Q: What does RPBE//rev-vdW-DF2 give for the Langmuir–Hinshelwood step acac(ad) + O(ad) → CH3C(O)CHC(CH2)O(ad) + OH(ad) on Mo(321) (acac: acetylacetonate)?
A: The Ea relative to separately adsorbed reactants is 1.04 eV.

Task: estimate the RPBE//rev-vdW-DF2 result for the elementary step Ti(NH)I3* + H* → Ti(NH)I2* + HI* on N/Ti-terminated TiN(100) (remark: only an estimate, as no saddle converged).
Answer: Ea relative to separately adsorbed reactants 1.48 eV

Q: What does RPBE//rev-vdW-DF2 give for the AlH(CH3)2Br + ScBr2 → AlH(CH3)Br + Sc(CH3)Br2 reaction with all species adsorbed on Al/Sc-terminated Al3Sc(111) (remark: the saddle is only one stage's, and another may be higher; DFT didn't follow the whole path)?
A: The Ea relative to separately adsorbed reactants is 0.90 eV.

Q: What does RPBE//rev-vdW-DF2 give for the reaction Ru(CH2CHCHCH2)* + O* → Ru(CH2CHCHCH)* + OH* on Ru(10-11)?
A: The Ea relative to separately adsorbed reactants is 1.45 eV.

Q: What does rev-vdW-DF2 give for the reaction RhCp(CO)2* + O* → Rh(cyclo[CCHCHCHCH])(CO)2* + OH* on Rh(111) precovered with 10.2 O per nm² (periodic surface cell of 1.57 square nanometres) (remark: this method missed its lab check on clean surfaces' barriers)?
A: The Ea relative to separately adsorbed reactants is 1.93 eV.

Q: What does RPBE//rev-vdW-DF2 give for the reaction Co(EtCp)* + O* → Co(cyclo[C(CHCH3)CHCHCHCH])* + OH* on Co(0001) (remark: the top lies below the separated reactants or products)?
A: The Ea relative to separately adsorbed reactants is 1.03 eV.

Q: What does r2SCAN+rVV10//rev-vdW-DF2 give for Ir(CH2CHCH2)3* + H* -> Ir(CH2CHCH2)2* + CH3CHCH2* on Ir (111) (remark: the same calculation in rev-vdW-DF2 missed its lab check; only an estimate, as no saddle converged)?
A: The Ea relative to separately adsorbed reactants is 0.87 eV.

Q: What does RPBE//rev-vdW-DF2 give for the reaction MoO2Cl2* + SiI3* → MoO2Cl* + SiClI3* on the Si-terminated tetragonal MoSi2(112) surface (remark: close to its periodic image, so may depend on the cell's size; only an estimate, as no saddle converged)?
A: The Ea relative to separately adsorbed reactants is 1.46 eV.

Q: What does RPBE//rev-vdW-DF2 give for the ε-TaN(10-11) surface reaction NH3(ad) + Br(ad) → NH2(ad) + HBr(ad) (N termination) (remark: probably too high; only an estimate, as no saddle converged)?
A: The Ea relative to separately adsorbed reactants is 2.00 eV.

Task: estimate the rev-vdW-DF2 result for the step Ta(C2H5)I4* + H* → TaI4* + C2H6* on Al3Ta(110) with Al termination (remark: this method missed its lab check).
Answer: Ea relative to separately adsorbed reactants 0.73 eV

Q: What does rev-vdW-DF2 give for the surface reaction Rh(CH3CH(CH2)CH3)(PF3)2(ads) + H(ads) → Rh(PF3)2(ads) + CH3CH(CH3)CH3(ads) on Al/Rh-terminated RhAl(110) (remark: this method missed its lab check)?
A: The Ea relative to separately adsorbed reactants is 0.34 eV.

Q: What does rev-vdW-DF2 give for N2H4* + Cl* -> NH2NH* + HCl* on W (110) (remark: this method missed its lab check)?
A: The Ea relative to separately adsorbed reactants is 1.55 eV.

Task: estimate the rev-vdW-DF2 result for CH3CH(CH3)NC(CH3)NC(CH2)CH3* + O* -> CH3CH(CH2)NC(CH3)NC(CH2)CH3* + OH* on Cu (111) (remark: this method missed its lab check).
Answer: Ea relative to separately adsorbed reactants 1.12 eV

Q: What does RPBE//rev-vdW-DF2 give for CH3NC(CH3)NCH2* + O* -> CH3NC(CH3)NCH* + OH* on Ni (111)?
A: The Ea relative to separately adsorbed reactants is 1.31 eV.